DFT-PBEsol gives BaMgIn₂ [Fm-3m, No. 225] a volume of 28.7 Å³ per atom.

optB88-vdW predicts that Sc₂As [P-62m, No. 189] has a volume of 19.9 Å³ per atom.

optB88-vdW gives SrNbNO₂ [P4mm, No. 99] a volume of 14.0 Å³ per atom.

r2SCAN+D3(BJ)-ATM gives RbLi₂YCl₆ [R-3, No. 148] (external pressure of 4 GPa) a volume of 24.4 Å³ per atom.